ordered Mg₀.₅Zn₀.₅O (space group P3m1) was studied in HSE06@PBE, where its theoretical band gap equals 3.5 eV. When Mg0.5Zn0.5O (alloy) is measured, the band gap is 4.5 eV (film).
Within WC, the (100) facet of WTiO₄ (space group I4̄m2) (3.9-Å-thick slab) is found to have a theoretical band gap of 0.0 eV.
ScAlAs2 (space group R-3m) was studied in PBE, where its theoretical band gap equals 0.0 eV.
Within PBE, the (110) surface of PtCu2 (space group Immm) (10.9 Å film) is found to have a theoretical band gap of 0.0 eV.